Simulation summary

According to r²SCAN, LiLa(CN2)2 [P21/m, monoclinic] has an rms vibrational amplitude of lithium along a single axis at T = 0 K of 0.085 Å, an rms vibrational amplitude of lanthanum along a single axis at T = 0 K of 0.034 Å, an rms vibrational amplitude of carbon along a single axis at T = 0 K of 0.058 Å and an rms vibrational amplitude of nitrogen along a single axis at T = 0 K of 0.064 Å.